First-principles data

Compound & Symmetry & System & Theory & Remark & Result \\
\hline
clean (110) surface of GaAs & - & reaction Al(CH3)3(g) → Al(CH3)2* + CH3* (dissociative adsorption; Al(CH3)2 goes to the As atom and CH3 to the Ga atom) at two bonded surface atoms (bare Ga and bare As), 1.35 nm² simulation cell & transition-state theory on RPBE//r2SCAN+rVV10 & r2SCAN+rVV10 missed its lab check on barriers & common logarithm of the barrier-crossing frequency per free site, in s⁻¹, from the gas at 1 Torr and 400 °C -2.0; common logarithm of the barrier-crossing frequency per free site, in s⁻¹, from the gas at 1 Torr and 550 °C -1.7; common logarithm of the barrier-crossing frequency per free site, in s⁻¹, from the gas at 1 Torr and 700 °C -1.4 \\
bare W(110) slab & - & reaction MoF6 → MoF5* + F* at a full inhibitor layer of acetylacetone (enol) (bound by Hacac → C5H7O2* + ½ H2; 2.7 per nm²), 1.48 nm² periodic slab, gas held at 10 Pa & transition-state theory on rev-vdW-DF2//r2SCAN+rVV10 & not checked against measurements; each molecule is taken to wait as the bound ion; from a constrained structure, not a true saddle; the adsorbed precursor is ionized, so this holds only at about one per cell; the inhibitors move aside, over an unknown barrier; the rate leaves out the wait in a deeper state, so may be far too fast; the top may be a constrained point on the way into the layer; with estimated vibrations & Arrhenius activation energy E$_a$ with the adsorbed state as initial state, T = 400 °C 0.92 eV; log10(k/s⁻¹) from the adsorbed state at 400 °C 5.3; log10(forward TOF / s⁻¹) at 400 °C, without the back reaction 1.4 \\
the gas-phase reaction RhCp(vtms)(CO) → RhCp(vtms) + CO & - & vtms: vinyltrimethylsilane & a collision-limit estimate on r2SCAN-D4//PBE0-D3(BJ) & not checked against measurements & log10 of the upper limit to the high-pressure-limit rate constant (s⁻¹) at 200 °C -4.1; log10 of the upper limit to the high-pressure-limit rate constant (s⁻¹) at 300 °C -0.3; log10 of the upper limit to the high-pressure-limit rate constant (s⁻¹) at 400 °C 2.4 \\
yttrium monosilicide (YSi) & Cmcm & Si antisite on the Y site, most stable configuration found & RPBE + dilute-defect thermodynamics & not checked against measurements & effective defect formation energy E$_f$,eff from the local Arrhenius slope of concentration at 300 °C, stoichiometric compound 2.49 eV; effective formation energy at 300 °C with 0.2 at.% excess Si -0.02 eV; effective formation energy at 300 °C with 0.2 at.% excess Y 6.33 eV \\
Al–F bond cleavage in Al(N(CH$_3$)$_2$)3F* to give Al(N(CH$_3$)$_2$)3* and F* on the Al-terminated (100) surface of RuAl & - & - & r2SCAN+rVV10//rev-vdW-DF2 & the same calculation in rev-vdW-DF2 missed its lab check & reaction barrier measured from the adsorbed reactant 0.57 eV \\
the gas-phase dissociative electron attachment e⁻ + InH(OEt) → InH + OEt⁻ & - & - & B2GP-PLYP-D3(BJ)//ωB97X-D3(BJ) & not checked against measurements & 0 K thermochemical limit for the reaction 0.24 eV \\
H-terminated Ge(001)-(2×1) except at the reaction site & - & reaction C2H4(g) → C2H4* (addition to dangling bonds; one C atom bonds to each site) at the two atoms of one dimer (bare Ge and bare Ge), 2.56 nm² simulation cell & transition-state theory on HSE06-D3(BJ)//r2SCAN+rVV10 & r2SCAN+rVV10 missed its lab check on barriers & common logarithm of the barrier-crossing frequency per free site, in s⁻¹, from the gas at 1 Torr and 300 °C 4.3; common logarithm of the barrier-crossing frequency per free site, in s⁻¹, from the gas at 1 Torr and 400 °C 4.0; common logarithm of the barrier-crossing frequency per free site, in s⁻¹, from the gas at 1 Torr and 500 °C 3.7; log10 k$_{ads}$→TS (k in s⁻¹) at 300 °C 9.5; log10 k$_{ads}$→TS (k in s⁻¹) at 400 °C 9.9; log10 k$_{ads}$→TS (k in s⁻¹) at 500 °C 10.2 \\
Ru(0001) (clean) & - & band of the rock of CH3 bonded to three Ru (mixed with the antisymmetric C-H stretch of CH3 bonded to three Ru; the higher in wavenumber of 2 such; one mode per cell) at the reacting site before the step Me* + H* → CH4 (earlier: CH4 dissociates at a bond to H), slab model with a cell area of 1.0 nm² & r2SCAN+rVV10 & not checked against measurements & IR intensity per cell from the dynamic dipole normal to the surface 0.0 km/mol \\